{"formula": "Al1 N1", "case": "carbon at the nitrogen position complexed with magnesium at the aluminum position, charge +1, spin 1/2, about C1 symmetry, nucleus: Al with 4 N at 1.87 to 1.96 Å, 2.91 Å from the atom with the most spin", "xc": "PBEsol on HSE06 geometries", "remark": "this charge is never the stable one", "²⁷Al CQ [MHz]": 8.32, "atomic spin population (Voronoi partitioning) [electrons]": 0.019}
{"formula": "θ-Al2O3", "case": "vacant aluminum site complexed with the hydrogen interstitial, charge -1, spin 1/2, on the Al site with 4 O at a mean 1.77 Å, about Cs symmetry, nucleus: Al with 4 O at 1.73 to 1.79 Å, 3.19 Å from the atom with the most spin", "xc": "PBEsol on HSE06 geometries", "remark": "the sign means little, as η is near 1", "²⁷Al CQ [MHz]": -4.89}